Ac3InGa5O14 (P321) / r2SCAN meta-GGA / electrons per atom (filled shells, Ga 4p) 0.8 / band centre from the Fermi level (filled shells, Ga 4p) -2.85 eV / electrons per atom (filled shells, Ac 6d) 1.0 / band centre from the Fermi level (filled shells, Ac 6d) -2.23 eV / electrons per atom (filled shells, Ac 5f) 0.4 / band centre from the Fermi level (filled shells, Ac 5f) -1.90 eV
Tl2MgHgCl6 (No. 14) / r²SCAN+rVV10 / electrons per atom (filled shells, Tl 6s) 2.0 / band centre from the valence band top (filled shells, Tl 6s) -2.69 eV / electrons per atom (filled shells, Tl 6p) 0.7 / electrons per atom (filled shells, Hg 5d) 10 / band centre from the valence band top (filled shells, Hg 5d) -5.52 eV / electrons per atom (filled shells, Cl 3p) 5.6
NiP2Se6 (No. 5) / r²SCAN+rVV10 / electrons per atom (filled shells, Ni 3d) 8.6 / band centre from the valence band top (filled shells, Ni 3d) -2.66 eV / electrons per atom (filled shells, P 3p) 3.1 / electrons per atom (filled shells, Se 4p) 4.3 / band centre from the valence band top (filled shells, Se 4p) -2.75 eV
BaSbI (No. 63) / r²SCAN+rVV10 / electrons per atom (filled shells, Ba 5p) 6.0 / band centre from the Fermi level (filled shells, Ba 5p) -13.75 eV / electrons per atom (filled shells, Sb 5s) 1.8 / band centre from the Fermi level (filled shells, Sb 5s) -8.70 eV / electrons per atom (filled shells, Sb 5p) 3.8 / band centre from the Fermi level (filled shells, Sb 5p) -1.99 eV
Sr4BiNTe (I4mm) / r²SCAN+rVV10 / electrons per atom (filled shells, Bi 6s) 1.8 / band centre from the valence band top (filled shells, Bi 6s) -9.77 eV / electrons per atom (filled shells, Bi 6p) 4.9 / band centre from the valence band top (filled shells, Bi 6p) -1.19 eV / electrons per atom (filled shells, N 2p) 4.9 / band centre from the valence band top (filled shells, N 2p) -1.04 eV
Ga2(TeO3)3·3H2O (No. 161) / r2SCAN meta-GGA / electrons per atom (filled shells, Te 5s) 1.4 / band centre from the valence band top (filled shells, Te 5s) -7.72 eV / electrons per atom (filled shells, Te 5p) 1.9 / band centre from the valence band top (filled shells, Te 5p) -3.63 eV / electrons per atom (filled shells, O 2p) 5.0 / band centre from the valence band top (filled shells, O 2p) -2.70 eV
HfZrBiAs (No. 186) / r2SCAN meta-GGA / electrons per atom (filled shells, Hf 5d) 3.1 / band centre from the Fermi level (filled shells, Hf 5d) -2.83 eV / electrons per atom (filled shells, Zr 4d) 3.2 / band centre from the Fermi level (filled shells, Zr 4d) -2.56 eV / electrons per atom (filled shells, Bi 6s) 1.6 / band centre from the Fermi level (filled shells, Bi 6s) -11.33 eV
LaTiN2 (No. 59) / r2SCAN meta-GGA / electrons per atom (filled shells, La 5d) 1.6 / band centre from the Fermi level (filled shells, La 5d) -3.09 eV / electrons per atom (filled shells, La 4f) 0.2 / band centre from the Fermi level (filled shells, La 4f) -2.72 eV / electrons per atom (filled shells, Ti 3d) 2.3 / band centre from the Fermi level (filled shells, Ti 3d) -3.90 eV
CrPd6Au3 (No. 11) / r2SCAN meta-GGA / electrons per atom (filled shells, Cr 3d) 4.8 / band centre from the Fermi level (filled shells, Cr 3d) -1.74 eV / electrons per atom (filled shells, Pd 4d) 9.4 / band centre from the Fermi level (filled shells, Pd 4d) -2.30 eV / electrons per atom (filled shells, Au 5d) 9.7 / band centre from the Fermi level (filled shells, Au 5d) -4.01 eV
C28H22Br4O4 (No. 2) / r²SCAN+rVV10 / electrons per atom (filled shells, Br 4p) 5.0 / band centre from the valence band top (filled shells, Br 4p) -2.95 eV
VCrCoIr (Pmmm) / r2SCAN meta-GGA / electrons per atom (filled shells, Ir 5d) 7.9 / band centre from the Fermi level (filled shells, Ir 5d) -3.89 eV
Y2Pd3Ge2 (No. 12) / r2SCAN meta-GGA / electrons per atom (filled shells, Ge 4p) 3.0 / band centre from the Fermi level (filled shells, Ge 4p) -3.09 eV